TiMoS4 in #187; r2SCAN; near-Fermi-level density of states (DOS, window half-width ≈ 0.4 eV) 0.166 states/eV per atom
BaAlGe in #187, (0001) biaxial strain ε∥ = +2.25%, ordered-cell indexing; PBE; near-Fermi-level density of states (DOS, window half-width ≈ 0.4 eV) 0.551 states/eV per atom
TaWCo6 in #187; PBE; near-Fermi-level density of states (DOS, window half-width ≈ 0.4 eV) 0.900 states/eV per atom; near-EF spin polarization -10.23 %; largest local magnetic moment (spin contribution) 0.386 μ_B
TaMoSe4 in #187, W dopant on a Mo site (WMo), -0.75% biaxial strain in the (0001) plane, 1/4 doping; r2SCAN+rVV10; near-Fermi-level density of states (DOS, window half-width ≈ 0.4 eV) 0.348 states/eV per atom